Simulation summary

formula  symmetry  theory  E_nonpolar − E_polar [meV/atom]  barrier height ΔE for switching the polarization from +P to −P [meV/atom]
SrTi2SnO6  Amm2  r2SCAN, an upper bound  70.1  70.1